[LAK ΔSCF on r2SCAN geometries] amorphous InGaZnO4 (cooled at 270 K/ps), In atom (neighbours O at 2.04, 2.06, 2.10, 2.25 and 2.41 Å; nearest metal Ga at 3.29 Å), defect-free, quenched sample 6 (remark: not checked against measurements; a learned potential made the glass): In 3d binding energy relative to the average for indium in the defect-free film = -0.02 eV
[r2SCAN ΔSCF] amorphous InGaZnO_x (In/Ga/Zn molar ratio 2/1/1), In atom (with a share of the trapped electrons; neighbours O at 2.17, 2.30, 2.33, 2.36 and 2.43 Å; nearest metal Ga at 2.76 Å; 2.96 Å from the defect) at interstitial H (charge -1; as a hydroxyl; nearest metals Zn at 2.5 Å, Ga at 2.8 Å, In at 2.8 Å, In at 3.0 Å and In at 3.0 Å) (remark: not checked against measurements; a learned potential made the glass; it may ionize in a larger cell; metals trap two of the electrons, and in HSE06 such forms are almost never as stable as charge +1; without the cell's charged background, about 0.2 eV higher per unit of positive charge): In 3d binding energy relative to the average for indium in the defect-free film = -0.25 eV
[r2SCAN ΔSCF] In2O3 (amorphous), In atom (with a share of the trapped electrons; neighbours O at 2.01, 2.15 and 2.17 Å; nearest metal In at 2.73 Å; 5.79 Å from the defect) at interstitial H (charge -1; as a hydroxyl; nearest metals In at 2.6 Å, In at 2.7 Å, In at 2.8 Å, In at 2.9 Å and In at 3.0 Å) (remark: not checked against measurements; a learned potential made the glass; metals trap two of the electrons, and in HSE06 such forms are almost never as stable as charge +1; includes a lasting rearrangement of the glass; without the cell's charged background, about 0.2 eV higher per unit of positive charge): In 3d binding energy relative to the average for indium in the defect-free film = 0.07 eV
[HSE06 ΔSCF on r2SCAN geometries] amorphous InGaZnO_x (In/Ga/Zn molar ratio 3/1/1), In atom (with a share of the trapped electrons; neighbours O at 2.15 and 2.18 Å; nearest metal Zn at 2.85 Å; 1.23 Å from the defect) at an O vacancy (charge 0; the missing O was bonded to 1 In and 3 Zn; nearest metals In at 1.2 Å, Zn at 2.0 Å, Zn at 2.4 Å, Zn at 2.8 Å and Zn at 3.3 Å) (remark: not checked against measurements; a learned potential made the glass): In 3d binding energy relative to the average for indium in the defect-free film = 0.05 eV
[HSE06 ΔSCF on r2SCAN geometries] amorphous In-Ga mixed oxide with a molar In-to-Ga ratio of 1:1, In atom (with a share of the trapped electrons; neighbours O at 2.10, 2.13, 2.28, 2.28 and 2.40 Å; nearest metal Ga at 2.76 Å; 1.99 Å from the defect) at an O vacancy (charge 0; the missing O was bonded to 3 In and 1 Ga; nearest metals Ga at 1.7 Å, In at 2.0 Å, In at 2.5 Å, In at 2.7 Å and In at 3.2 Å) (remark: not checked against measurements; a learned potential made the glass; it may ionize in a larger cell): In 3d binding energy relative to the average for indium in the defect-free film = -0.96 eV
[LAK ΔSCF on r2SCAN geometries] amorphous In-Ga oxide (In:Ga = 1:2), In atom (with a share of the trapped electrons; neighbours O at 2.11, 2.14 and 2.20 Å; nearest metal Ga at 2.69 Å; 3.51 Å from the defect) at interstitial H (charge -1; as a hydroxyl; nearest metals Ga at 2.5 Å, In at 2.6 Å, Ga at 2.6 Å, In at 2.8 Å and Ga at 2.9 Å) (remark: not checked against measurements; a learned potential made the glass; metals trap two of the electrons, and in HSE06 such forms are almost never as stable as charge +1; includes a lasting rearrangement of the glass; without the cell's charged background, about 0.2 eV higher per unit of positive charge): In 3d binding energy relative to the average for indium in the defect-free film = -0.07 eV
[LAK ΔSCF on r2SCAN geometries] amorphous InGaZnO_x (In/Ga/Zn molar ratio 1/2/1), In atom (with a share of the trapped electrons; neighbours O at 2.09, 2.10, 2.17 and 2.62 Å; nearest metal In at 2.73 Å; 3.89 Å from the defect) at an O vacancy holding one H (charge -1; as H on metal; the missing O was bonded to 1 Ga and 3 Zn; nearest metals Zn at 1.7 Å, Zn at 1.8 Å, Zn at 2.3 Å, Ga at 2.8 Å and In at 3.5 Å) (remark: not checked against measurements; a learned potential made the glass; metals trap two of the electrons, and in HSE06 such forms are almost never as stable as charge +1; without the cell's charged background, about 0.2 eV higher per unit of positive charge): In 3d binding energy relative to the average for indium in the defect-free film = -0.50 eV
[HSE06 ΔSCF on r2SCAN geometries] amorphous In-Ga-Zn oxide (In:Ga:Zn = 1:1:4), In atom (with a share of the trapped electrons; neighbours O at 2.08, 2.13 and 2.14 Å; nearest metal In at 2.66 Å; 4.4 Å from the defect) at interstitial H (charge -1; as a hydroxyl; nearest metals Zn at 2.2 Å, Zn at 2.3 Å, In at 2.5 Å, Zn at 2.7 Å and Zn at 2.9 Å) (remark: not checked against measurements; a learned potential made the glass; metals trap two of the electrons, and in HSE06 such forms are almost never as stable as charge +1; includes a lasting rearrangement of the glass; without the cell's charged background, about 0.2 eV higher per unit of positive charge): In 3d binding energy relative to the average for indium in the defect-free film = -0.29 eV
[r2SCAN ΔSCF] amorphous InGaZnO_x (In/Ga/Zn molar ratio 1/1/2), In atom (neighbours O at 2.07, 2.08, 2.25 and 2.26 Å; H at 1.71 Å; nearest metal Zn at 2.96 Å; 1.71 Å from the defect) at an O vacancy holding two H (charge 0; as two H on metals; the missing O was bonded to 2 In and 2 Zn; nearest metals Zn at 2.1 Å, Zn at 2.2 Å, In at 2.2 Å, In at 2.5 Å and Zn at 3.5 Å) (remark: not checked against measurements; a learned potential made the glass): In 3d binding energy relative to the average for indium in the defect-free film = 0.19 eV
[HSE06 ΔSCF on r2SCAN geometries] CuAu-type In0.5Ga0.5As, Hf at the Ga position (Hf_Ga), In and Ga in alternate (001) planes (the real alloy is mostly random), charge +1, atom: In with 4 As at 2.62 to 2.66 Å, 4.2 Å from the defect (remark: such values missed their lab check, which had only other elements; one k-point can split like atoms by about 0.3 eV): In 3d core-level shift relative to the perfect crystal = 0.27 eV
[LAK ΔSCF on r2SCAN geometries] amorphous In-Ga mixed oxide with a molar In-to-Ga ratio of 3:1, In atom (neighbours O at 2.05, 2.11, 2.12, 2.20, 2.23 and 2.27 Å; nearest metal Ga at 2.85 Å; 2.73 Å from the defect) at interstitial H (charge +1; as a hydroxyl; nearest metals In at 2.5 Å, In at 2.7 Å, In at 2.7 Å, In at 2.9 Å and In at 3.0 Å) (remark: not checked against measurements; a learned potential made the glass; includes a lasting rearrangement of the glass; without the cell's charged background, about 0.2 eV higher per unit of positive charge): In 3d binding energy relative to the average for indium in the defect-free film = -0.45 eV
[HSE06 ΔSCF on r2SCAN geometries] amorphous In-Zn mixed oxide with a molar In-to-Zn ratio of 1:1, In atom (with a share of the trapped electrons; neighbours O at 2.13, 2.21, 2.29 and 2.36 Å; nearest metal Zn at 2.83 Å; 1.67 Å from the defect) at an O vacancy (charge 0; the missing O was bonded to 2 In and 1 Zn; nearest metals Zn at 1.7 Å, In at 1.7 Å, In at 2.1 Å, In at 3.2 Å and In at 3.4 Å) (remark: not checked against measurements; a learned potential made the glass): In 3d binding energy relative to the average for indium in the defect-free film = -0.11 eV
[HSE06 ΔSCF on r2SCAN geometries] amorphous InGaZnO_x (In/Ga/Zn molar ratio 4/1/1), In atom (with a share of the trapped electrons; neighbours O at 2.11, 2.15, 2.17 and 2.31 Å; nearest metal In at 2.97 Å; 2.84 Å from the defect) at interstitial H (charge -1; as a hydroxyl; nearest metals In at 2.4 Å, Zn at 2.6 Å, In at 2.8 Å, In at 2.8 Å and In at 3.1 Å) (remark: not checked against measurements; a learned potential made the glass; metals trap two of the electrons, and in HSE06 such forms are almost never as stable as charge +1; includes a lasting rearrangement of the glass; without the cell's charged background, about 0.2 eV higher per unit of positive charge): In 3d binding energy relative to the average for indium in the defect-free film = -0.42 eV
[LAK ΔSCF on r2SCAN geometries] amorphous InGaZnO_x (In/Ga/Zn molar ratio 3/1/2), In atom (neighbours O at 2.08, 2.16, 2.16 and 2.29 Å; H at 1.79 Å; nearest metal In at 2.99 Å; 1.79 Å from the defect) at interstitial H (charge -1; as H on metal; nearest metals In at 1.8 Å, In at 2.1 Å, Zn at 2.6 Å, Ga at 3.1 Å and In at 3.2 Å) (remark: not checked against measurements; a learned potential made the glass; usually not the lowest form at this charge; without the cell's charged background, about 0.2 eV higher per unit of positive charge): In 3d binding energy relative to the average for indium in the defect-free film = 0.08 eV